Computed values

With DFT-r2SCAN, we obtain for Pt3Ag (space group P-6m2, #187) a resistivity ρ at 300 K of 11.5 μΩ cm. Calculations on TaPd3 (space group Pmmn) with DFT-PBEsol yield a bulk modulus K of 236 GPa. With r2SCAN+D3(BJ)-ATM, we obtain for Sr2HfO4 (space group Pbam) (-1.5% biaxial strain in the (001) plane) an elastic strain energy of 5.404 meV/atom and a ⟨σ∥⟩ (tension positive) of -3.981 GPa. Calculations on PtNi2Zn (space group I-4m2, #119) with DFT (LDA) yield a net spin moment of 0.20 Bohr magnetons per atom. Calculations on MgIrGa (space group I4mm, #107) (+1% equibiaxial strain in (001)) with DFT-HSE06 yield a calculated band gap of 0.00 eV. With B3PW91, we obtain for CdAlAsSe (space group R3m, #160) (-1% equibiaxial strain in (0001)) a calculated band gap of 2.27 eV. With DFT-HSE06, we obtain for AuSn2 (space group R-3m, #166) (+2.25% shear deformation between [11-20] and [0001]) a softest optical mode frequency at q = 0 (negative if unstable) of 99.02 cm-1. With SevenNet-0 (machine-learned potential), we obtain for Al2Ge2O7 (space group C2/m, #12) a softest optical mode frequency at q = 0 (negative if unstable) of -102.0 cm-1.